First-principles data

r2SCAN-D4//ωB97X-D3(BJ) gives the gas-phase ion-pair formation e⁻ + tBuCHO → (CH3)2CCHO⁺ + CH3⁻ + e⁻ (parent molecule: 2,2-dimethylpropanal) (remark: not checked against measurements) a thermochemical threshold energy at 0 K of 11.17 eV. r²SCAN predicts that an In atom (neighbours O at 2.00, 2.10, 2.12, 2.18 and 2.22 Å; nearest metal Ga at 3.06 Å; 2.76 Å from the defect) at interstitial H (charge +1; as a hydroxyl; nearest metals Zn at 2.5 Å, In at 2.8 Å, In at 2.8 Å, Ga at 3.0 Å and In at 3.1 Å) in a-InGaZnO$_{4}$ (cooling rate 270 K/ps) (remark: not checked against measurements; a learned potential made the glass; without the cell's charged background, about 0.2 eV higher per unit of positive charge; with the core hole its sign may differ) has an initial-state In 1s binding-energy shift (relative to its element's mean in the defect-free film) of 0.11 eV and an initial-state In 1s binding-energy shift (relative to the same atom without the defect) of 0.58 eV.